First-principles data

Li2CdGeS3Te (Cm, monoclinic) by DFT-HSE06 => theoretical density 3.758 g/cm3, average distance from each atom to its closest neighbor 2.360 Å, lattice parameter a 8.199 Å, lattice parameter b 7.983 Å, length of lattice vector c 6.936 Å, lattice angle β of the conventional cell 124.6 deg
W3Cu2Al4 (C2/m, monoclinic) by DFT-r2SCAN => theoretical density 10.18 g/cm3, average distance from each atom to its closest neighbor 2.510 Å, lattice parameter a 9.178 Å, lattice parameter b 4.297 Å, length of lattice vector c 7.901 Å, lattice angle β of the conventional cell 124.5 deg
IrPb2 (Fm-3m, cubic) by DFT-r2SCAN => theoretical density 13.80 g/cm3, average distance from each atom to its closest neighbor 2.873 Å, lattice parameter a 6.634 Å, mean bond length between the Pb site and its 4 nearest neighbours 2.873 Å
cubic zirconium dioxide by DFT-PBEsol => theoretical density 6.290 g/cm3, average distance from each atom to its closest neighbor 2.194 Å, lattice parameter a 5.067 Å, mean bond length between the Zr site and its 8 nearest neighbours 2.194 Å [expt.: density = 5.89 g/cm³ (cubic, single crystal), a = 5.07 Å (fluorite)]
ordered Ag3Al0.5In1.5 (Cm, monoclinic) by DFT-PBEsol => theoretical density 9.173 g/cm3, average distance from each atom to its closest neighbor 2.833 Å, lattice parameter a 15.13 Å, lattice parameter b 3.018 Å, length of lattice vector c 8.314 Å, lattice angle β of the conventional cell 103.8 deg
USiS (P4/nmm, tetragonal) by DFT-PBEsol => theoretical density 9.179 g/cm3, average distance from each atom to its closest neighbor 2.645 Å, lattice parameter a 3.712 Å, length of lattice vector c 7.831 Å, mean bond length between the Si site and its 4 nearest neighbours 2.624 Å [expt.: density = 8.42 g/cm³ (tetragonal, calculated from X-ray cell), a = 3.767, c = 8.285 Å (tetragonal)]
VRe (Imma, orthorhombic) by DFT-r2SCAN => theoretical density 14.24 g/cm3, average distance from each atom to its closest neighbor 2.604 Å, lattice parameter a 3.022 Å, lattice parameter b 4.240 Å, length of lattice vector c 8.634 Å, mean bond length between the Re site and its 8 nearest neighbours 2.624 Å
Mo2InC (P6_3/mmc, hexagonal) by DFT-PBEsol => theoretical density 9.246 g/cm3, average distance from each atom to its closest neighbor 2.315 Å, lattice parameter a 3.089 Å, length of lattice vector c 13.86 Å, mean bond length between the Mo site and its 3 nearest neighbours 2.105 Å